First-principles data

| formula | functional | remark | result |
|---|---|---|---|
| interface between Pt(001) and X1 oxyorthosilicate-type La₂SiO₅(1̄01) | r2SCAN+rVV10 with HSE06 band edges | - | electron barrier 3.63 eV |
| Cmcm VB(010) on Ibam Ba2ZnAs2(010) | r2SCAN+rVV10 with HSE06 band edges | this method failed a lab check: a barrier's change between two metals on one substrate | electron barrier 0.117 eV; hole barrier 0.999 eV |
| Pnma Co2Si(101) on R-3m RbLaS2(0001) | r2SCAN+rVV10 with HSE06 band edges | this method failed a lab check: a barrier's change between two metals on one substrate | electron barrier 3.08 eV; hole barrier 0.348 eV |
| ErAs(100)/AgI(100) interface | r2SCAN+rVV10 with HSE06 band edges | this method failed a lab check: a barrier's change between two metals on one substrate; 4f levels left out | electron barrier 0.728 eV; hole barrier 1.55 eV |
| Zr₅Si₃(0001)/hexagonal CdS(101̄0) interface | r2SCAN+rVV10 with HSE06 band edges | this method failed a lab check: a barrier's change between two metals on one substrate | electron barrier 0.0253 eV; hole barrier 2.17 eV |
| ZrSe₃ monolayer on a Cr(110) electrode | r2SCAN+rVV10 with HSE06 band edges | the sheet didn't stay whole; this method failed a lab check: a barrier's change between two contacts, against spectra | electron barrier 0.153 eV; hole barrier 1.07 eV |
| PdCoO₂(011̄2)/InOF(101) interface | r2SCAN+rVV10 with HSE06 band edges | this method failed a lab check: a barrier's change between two metals on one substrate | electron barrier 0.0494 eV; hole barrier 3.09 eV |
| YH₂(111)/cubic ZrO₂(111) interface, fit 2 | r2SCAN+rVV10 with HSE06 band edges | this method failed a lab check: a barrier's change between two metals on one substrate | electron barrier 0.270 eV; hole barrier 4.73 eV |
| Ho on CdSe(0001) | r2SCAN with HSE06 band edges | this method failed a lab check: a barrier's change between two contacts on one III–V crystal; this method failed a lab check: a barrier's change between two nitrides or other such compounds on Si or Ge; 4f levels left out | electron barrier -0.647 eV; hole barrier 2.06 eV |
| Fm-3m Au(111) on F-43m BeS(110) | r2SCAN+rVV10 with HSE06 band edges | this method failed a lab check: a barrier's change between two metals on one substrate | electron barrier 1.69 eV; hole barrier 2.39 eV |
| Al(111)/SrGeO₃(101̄) interface | r2SCAN+rVV10 with HSE06 band edges | this method failed a lab check: a barrier's change between two metals on one substrate | electron barrier 0.516 eV; hole barrier 4.75 eV |
| Nb(111)/BaAgSb(0001) interface, fit 2 | r2SCAN+rVV10 with HSE06 band edges | this method failed a lab check: a barrier's change between two metals on one substrate | electron barrier 0.533 eV; hole barrier -0.178 eV |
| SrMg(100)/RbSmO₂(101̄4) interface, fit 3 | r2SCAN+rVV10 with HSE06 band edges | this method failed a lab check: a barrier's change between two metals on one substrate; 4f levels left out | electron barrier 1.10 eV; hole barrier 3.78 eV |
| LaMg₃(100)/SrHCl(001) interface | r2SCAN+rVV10 with HSE06 band edges | this method failed a lab check: a barrier's change between two metals on one substrate | electron barrier 0.910 eV; hole barrier 4.13 eV |
| TiAl(001)/Ge₂As₂Te₅(0001) interface | r2SCAN+rVV10 with HSE06 band edges | this method failed a lab check: a barrier's change between two metals on one substrate | electron barrier 0.000641 eV; hole barrier 0.451 eV |
| Fm-3m Rh(110) on I41/amd YPO4(100) | r2SCAN+rVV10 with HSE06 band edges | this method failed a lab check: a barrier's change between two metals on one substrate | electron barrier 3.63 eV; hole barrier 4.24 eV |
| TiN(100)/Cu₂GeS₃(010) interface | r2SCAN+rVV10 with HSE06 band edges | this method failed a lab check: a barrier's change between two metals on one substrate | electron barrier 0.603 eV; hole barrier 0.627 eV |
| SnS₂ monolayer on a WSi₂(110) electrode | r2SCAN+rVV10 with HSE06 band edges | the sheet didn't stay whole; this method failed a lab check: a barrier's change between two contacts, against spectra | electron barrier 0.413 eV; hole barrier 2.05 eV |
| W(110) on Li2O(111) (antifluorite structure) | r2SCAN+rVV10 with HSE06 band edges | - | electron barrier 4.84 eV |
| interface between Ir(111) and ZrO₂(101) (tetragonal zirconia type) | r2SCAN+rVV10 with HSE06 band edges | - | electron barrier 2.42 eV |
| ZnTe(001) contacted by YAs | r2SCAN with HSE06 band edges | this method failed a lab check: a barrier's change between two contacts on one III–V crystal; this method failed a lab check: a barrier's change between two nitrides or other such compounds on Si or Ge | electron barrier 0.968 eV; hole barrier 0.991 eV |
| interface between W(110) and fluorite-type BaF₂(111) | r2SCAN+rVV10 with HSE06 band edges | - | electron barrier 3.53 eV |
| In(110)/BaS(100) interface | r2SCAN+rVV10 with HSE06 band edges | this method failed a lab check: a barrier's change between two metals on one substrate | electron barrier 0.833 eV; hole barrier 2.23 eV |
| Fm-3m Ag(100) on P-421m BaS3(100) | r2SCAN+rVV10 with HSE06 band edges | this method failed a lab check: a barrier's change between two metals on one substrate | electron barrier 0.941 eV; hole barrier 1.51 eV |